Simulation summary

r2SCAN+rVV10 gives Li on Bi's site in rhombohedral Bi2Te3 in R-3m a Bader charge on Li for defect charge state q = -2 of 0.89 e.